Q: What does PET-OMat-S (machine-learned potential) give for orthorhombic PtZrGeSi [Pmn21]?
A: The cell volume per atom is 17 A^3/atom.

Q: What does HSE06 hybrid DFT give for tetragonal W-Pt-Cu compound WPtCu [P4/nmm] ((110)-plane biaxial strain: -2%)?
A: The cell volume per atom is 14 A^3/atom.